DFT results

[GGA-PBEsol] Zn₂Cd₂Se₃Te in Cm, (010) facet, 6.3 Å thick film: mean NN distance = 2.485 angstrom, geometric slab thickness excluding atomic radii = 5.003 angstrom, minimum distance between any two atoms = 2.379 angstrom